Simulation summary

[r2SCAN] InAlP2 (P-4m2) doped with magnesium to 6.8×10²⁰ cm⁻³ (6.25% of the indium sites), ordered alloy at its undoped r2SCAN lattice constants, regularly spaced neutral dopants with local -42m symmetry (remark: not checked against measurements): mean NN distance dNN of Mg = 2.512 Å, Mg off-centering distance = 0.00 Å, average nearest-neighbor distance of the replaced atom in the undoped crystal = 2.538 Å
[r2SCAN] GaAlAs2 (P-4m2) with Mg on 6.25% of the Ga sites (6.8×10²⁰ cm⁻³), ordered alloy, periodic array of neutral dopants, at the undoped r2SCAN lattice, site symmetry -42m (remark: not checked against measurements): mean NN distance dNN of Mg = 2.549 Å, Mg off-centering distance = 0.00 Å, average nearest-neighbor distance of the replaced atom in the undoped crystal = 2.460 Å